{"formula": "La2MgAg4Ga3", "sg": "P-4m2", "xc": "r²SCAN", "energy of formation [eV/atom]": -0.38}
{"formula": "Sr2ZnNi2(PO4)4", "sg": "P1, triclinic", "xc": "HSE", "sizes of the largest moments within atomic spheres (Ni) [μB]": 1.80, "sizes of the largest moments within atomic spheres (O) [μB]": 0.42}
{"formula": "FeRu4Ir4", "sg": "I4/mmm, tetragonal", "xc": "r²SCAN", "colour CIELAB (L*)": 89, "colour CIELAB (a*)": 0.00, "colour CIELAB (b*)": 2, "colour CIELAB (C*)": 2}
{"formula": "La2Rh4CuP3", "sg": "P-4m2, tetragonal", "xc": "r²SCAN", "absorption of a small sphere in water (400 to 700 nm) [μm²/μm³]": 15, "absorption of a small sphere in water (700 to 1350 nm) [μm²/μm³]": 5.0}
{"formula": "RhAuBi4", "sg": "P4/mmm, tetragonal", "xc": "r2SCAN+rVV10", "plasma frequency [eV]": 5.31, "rms Fermi velocity [×10⁵ m/s]": 9.34, "resistivity times mean free path [×10⁻¹⁶ Ω m²]": 16.9, "lowest plasma frequency [eV]": 5.26, "highest plasma frequency [eV]": 5.33, "resistivity times mean free path along best axis [×10⁻¹⁶ Ω m²]": 16.7}
{"formula": "Ba2ZnIn3Al4", "sg": "P-4m2, tetragonal", "xc": "r²SCAN", "unscreened plasma energy of free electrons [eV]": 3.69, "least unscreened plasma energy over polarisations [eV]": 1.90, "lowest plasmon [eV]": 11.27, "sunlight absorbed by an opaque piece [%]": 41, "daylight through a 10 nm film [%]": 15, "width of hyperbolic range [eV]": 0.00}
{"formula": "Ti12RhGa3", "sg": "P4/mmm", "xc": "r²SCAN", "volume [Å³/atom]": 16.1}
{"formula": "silver carbonate (Ag2CO3)", "sg": "P21/m, monoclinic", "xc": "r²SCAN", "elastic constant (C11) [GPa]": 61.7, "elastic constant (C12) [GPa]": 44.3, "elastic constant (C13) [GPa]": 56.4, "elastic constant (C22) [GPa]": 165, "elastic constant (C23) [GPa]": 96.6, "elastic constant (C33) [GPa]": 129}
{"formula": "NiCoPd2Te6", "sg": "R3", "xc": "r²SCAN", "plasma frequency [eV]": 2.90, "rms Fermi velocity [×10⁵ m/s]": 3.67, "resistivity times mean free path [×10⁻¹⁶ Ω m²]": 23.9, "lowest plasma frequency [eV]": 2.86, "highest plasma frequency [eV]": 3.00, "resistivity times mean free path along best axis [×10⁻¹⁶ Ω m²]": 23.2}
{"formula": "Hf6Co7Al16", "sg": "Fm-3m, cubic", "xc": "r²SCAN", "nearest neighbours (Co–Al) [Å]": 2.43, "nearest neighbours (Hf–Al) [Å]": 2.83}
{"formula": "LiBiI4", "sg": "P2/m, monoclinic", "xc": "r2SCAN+rVV10", "energy above hull [meV/atom]": 18, "cohesive energy [eV/atom]": 2.45, "density [g/cm³]": 5.35, "formation energy with spin-orbit coupling [eV/atom]": -0.730}
{"formula": "ZrTi5C3", "sg": "C2/m, monoclinic", "xc": "r²SCAN", "interband ε2 (3 eV)": 12, "interband ε2 (5 eV)": 9.3}
{"formula": "SrInAs", "sg": "Pnma", "xc": "r2SCAN+rVV10", "states at the Fermi level per eV per atom of its element (Sr 4d)": 0.093, "states at the Fermi level per eV per atom of its element (In 5s)": 0.030, "states at the Fermi level per eV per atom of its element (In 5p)": 0.15, "states at the Fermi level per eV per atom of its element (As 4s)": 0.026, "states at the Fermi level per eV per atom of its element (As 4p)": 0.074}
{"formula": "CoGaF5", "sg": "C2/c, monoclinic", "xc": "r2SCAN+U", "quadrupole coupling size (Ga) [MHz]": 22.9, "highest NQR line (Ga) [MHz]": 11.7}
{"formula": "BaSr3Ir", "sg": "Cmcm", "xc": "r2SCAN+rVV10", "absorption of a small sphere in water (400 to 700 nm) [μm²/μm³]": 37, "absorption of a small sphere in water (700 to 1350 nm) [μm²/μm³]": 9.8}
{"formula": "BiSb11", "sg": "Cm, monoclinic", "xc": "r2SCAN+rVV10", "remark": "metallic, and in good metals electrons carry most of the heat", "bulk over shear modulus": 1.55, "longitudinal sound speed [km/s]": 3.21, "transverse sound speed [km/s]": 1.89, "mean sound speed [km/s]": 2.10, "Debye temperature [K]": 199, "minimum lattice thermal conductivity [W/(m K)]": 0.39}
{"formula": "LaCo3Ge2", "sg": "P63/mmc, hexagonal", "xc": "r²SCAN", "calculated band gap [eV]": 0.00}
{"formula": "K2HfTiO5", "sg": "Cmc21, orthorhombic", "xc": "r²SCAN", "calculated least direct gap with spin-orbit coupling [eV]": 4.07}
{"formula": "Ba2PaN3", "sg": "C2/m, monoclinic", "xc": "r²SCAN", "electron mass (at 10° from the normal to the bc plane) [m_e]": 0.62, "electron mass (along b) [m_e]": 1.5, "electron mass (at 10° from c) [m_e]": 1.5}
{"formula": "FeSiP6", "sg": "C2/m, monoclinic", "xc": "r²SCAN", "field gradient Vzz (Fe) [×10²¹ V/m²]": 1.94, "field gradient's asymmetry (Fe)": 0.78, "field gradient Vzz (Si) [×10²¹ V/m²]": -0.70, "field gradient's asymmetry (Si)": 0.87}
{"formula": "BiInAl2S6", "sg": "C2/c, monoclinic", "xc": "r²SCAN", "elastic constant (C11) [GPa]": 101, "elastic constant (C12) [GPa]": 47.6, "elastic constant (C13) [GPa]": 48.2, "elastic constant (C22) [GPa]": 96.7, "elastic constant (C23) [GPa]": 54.0, "elastic constant (C33) [GPa]": 113}
{"formula": "Cr4CoIr3", "sg": "I4/mmm", "xc": "r²SCAN", "plasma frequency [eV]": 4.23, "rms Fermi velocity [×10⁵ m/s]": 2.65, "resistivity times mean free path [×10⁻¹⁶ Ω m²]": 8.10, "lowest plasma frequency [eV]": 3.00, "highest plasma frequency [eV]": 4.72, "resistivity times mean free path along best axis [×10⁻¹⁶ Ω m²]": 6.55}
{"formula": "Sc2IrPtIn4", "sg": "Amm2, orthorhombic", "xc": "r²SCAN", "electrons per atom (filled shells, In 5s)": 1.1, "band centre from the Fermi level (filled shells, In 5s) [eV]": -6.14, "electrons per atom (filled shells, In 5p)": 2.3, "band centre from the Fermi level (filled shells, In 5p) [eV]": -3.36}
{"formula": "SrMg3In", "sg": "P21/m, monoclinic", "xc": "r²SCAN", "unscreened plasma energy of free electrons [eV]": 3.63, "least unscreened plasma energy over polarisations [eV]": 3.00, "lowest plasmon [eV]": 10.30, "plasmonic quality −ε1/ε2 at 633 nm": 0.31, "sunlight absorbed by an opaque piece [%]": 34, "daylight through a 10 nm film [%]": 20}